DFT results

At the r²SCAN level, AlN (F-43m) (+3% biaxial strain in the (001) plane) shows a wavenumber of the lowest-lying optical phonon at the Brillouin zone centre (negative if imaginary) of 623.1 1/cm, an average lattice thermal conductivity at 300 K of 264.7 W m-1 K-1, a κ_lat ⊥ c at 300 K of 270.1 W m-1 K-1, a c-axis lattice thermal conductivity at 300 K of 253.8 W m-1 K-1 and a direction-averaged lattice contribution to the thermal conductivity at 300 K with every element isotopically pure of 265.1 W m-1 K-1. In experiments on unstrained AlN (2H, P63mc), the thermal conductivity is 2.85 W/(cm K). In experiments on unstrained AlN (P63mc), the thermal conductivity is 170 W/(m K) (packaging ceramic) and the thermal conductivity is 170 W/(m K) (packaging material).
At the PBEsol level, Tl3In2Cl2Br3 (Cm) (+1.2% biaxial strain in the (001) plane) shows a wavenumber of the lowest-lying optical phonon at the Brillouin zone centre (negative if imaginary) of 26.13 1/cm.
At the PET-MAD-S 1.6 (machine-learned potential) level, Ga2Se2Te (I41md) (-3% biaxial strain in the (110) plane) shows a wavenumber of the lowest-lying optical phonon at the Brillouin zone centre (negative if imaginary) of 47.27 1/cm.
According to r²SCAN+rVV10, monoclinic ordered Sn0.75Ge0.25Se (#6) (-0.75% strain applied along the [010] axis) has a wavenumber of the lowest-lying optical phonon at the Brillouin zone centre (negative if imaginary) of 34.39 1/cm.
According to HSE06, cubic NaCu2 (#227) has a wavenumber of the lowest-lying optical phonon at the Brillouin zone centre (negative if imaginary) of 113.8 1/cm.
According to GAM, tetragonal MnRe3Ga4Si4 (#107) has a wavenumber of the lowest-lying optical phonon at the Brillouin zone centre (negative if imaginary) of 132.6 1/cm.
At the SevenNet-l3i5 (machine-learned potential) level, tetragonal EuZn3In (#107) shows a wavenumber of the lowest-lying optical phonon at the Brillouin zone centre (negative if imaginary) of -30.38 1/cm.
According to PET-OMAD-S (machine-learned potential), trigonal In2Al4P5As (#156) has a wavenumber of the lowest-lying optical phonon at the Brillouin zone centre (negative if imaginary) of 40.82 1/cm, an average lattice thermal conductivity at 300 K of 21.46 W m-1 K-1, a κ_lat ⊥ c at 300 K of 26.31 W m-1 K-1, a c-axis lattice thermal conductivity at 300 K of 11.76 W m-1 K-1 and a direction-averaged lattice contribution to the thermal conductivity at 300 K with every element isotopically pure of 21.49 W m-1 K-1.
According to PBEsol, rhombohedral BaTiO3 has a wavenumber of the lowest-lying optical phonon at the Brillouin zone centre (negative if imaginary) of 163.3 1/cm.
At the PBEsol level, hexagonal GdCuO2 (#194) (under 1.5 GPa pressure) shows a wavenumber of the lowest-lying optical phonon at the Brillouin zone centre (negative if imaginary) of 26.23 1/cm.
According to AM05, tetragonal Zr2TiAu (#123) has a wavenumber of the lowest-lying optical phonon at the Brillouin zone centre (negative if imaginary) of 92.30 1/cm.
According to HSEsol, L12 FePd3 has a wavenumber of the lowest-lying optical phonon at the Brillouin zone centre (negative if imaginary) of 139.1 1/cm.